{"formula": "Si2ON2", "sg": "Cmc21", "case": "P(Si) defect, with the pure elements as reservoirs", "xc": "rev-vdW-DF2 with HSE06 band edges", "remark": "not checked against measurements", "formation energy with Fermi level in mid gap [eV]": 3.07, "most stable charge with Fermi level in mid gap [e]": 1}
{"formula": "orthorhombic Ta3N5", "case": "Ru(i) defect, with the pure elements as reservoirs", "xc": "HSE06", "remark": "a lower state may be missing; a hybrid suits this metal reservoir poorly; not checked against measurements", "formation energy with Fermi level in mid gap [eV]": 0.45, "most stable charge with Fermi level in mid gap [e]": 2, "formation energy with Fermi level at valence band top (charge +4) [eV]": -2.85, "formation energy with Fermi level at valence band top (charge +2) [eV]": -1.83, "formation energy with Fermi level at valence band top (charge +1) [eV]": -0.52, "formation energy with Fermi level at valence band top (charge 0) [eV]": 1.50}